Simulation summary

formula, symmetry, system, theory, electronic DOS in a window of about ±0.4 eV centered on the Fermi energy [states/eV per atom]
Cu2SiSe4, I-42m, -, r2SCAN meta-GGA, 0.686
TaSn2PtSe8, P3m1, "gallium replacing tin (GaSn) (site 2 of 2), dopant: Ga, 25%", HSE06 hybrid DFT, 0.266